PBEsol gives the band of the O-H stretch of hydrogen-bonded OH bonded to Si (the higher in wavenumber of 2 such; one mode per cell) at the reacting site after the step Hf-O-H* + SiCl4 → Hf-O-SiCl3* + HCl (earlier: HfCl4 binds at O-H and loses Cl as HCl, then H2O replaces the grafted group's Cl with OH, releasing HCl (three times)) on alpha-cristobalite SiO₂ (101) surface carrying 4.9 × 10¹⁴ single silanols/cm² (1.6 nm² supercell) (remark: the product may have lower forms) an average length of the stretching bonds of 0.999 Å.

r2SCAN+rVV10 gives the band of the symmetric Si-H stretch of SiH3 bonded to Sn (one mode per cell) at the reacting site after the step SiH4(g) → SiH3* + H* (at the two atoms of one dimer (bare Si and bare Sn)) on bare Si(001) slab with the (2×1) reconstruction (2.4 nm² supercell) (remark: the product may have lower forms) an average length of the stretching bonds of 1.485 Å and a longitudinal Cartesian force constant between the bonded atoms of 16.7 eV/Å².